First-principles data

CoPd6Si in P4/mmm; SevenNet-0 (machine-learned potential); atomic volume 14.7 Å3/atom
Li4Cl3Br in C2/m; PBE0@PBE; calculated minimum vertical band gap 7.648 eV
hafnium nitride (HfN) in F-43m, #216, (001) plane strained biaxially by +2.4%, remaining dimensions unchanged; PET-MAD-S 1.6 (machine-learned potential); ΔE vs. the undeformed cell 21.44 meV atom⁻¹; direction-averaged in-plane stress σ_ip (positive for tension) 9.248 GPa
ordered BeZnSe0.5S0.5Te in P3m1, #156; PBEsol; a 3.913 Å; length of lattice vector c 13.04 Å; crystallographic density D_x 4.946 g/cm3; average nearest-neighbor distance 2.361 Å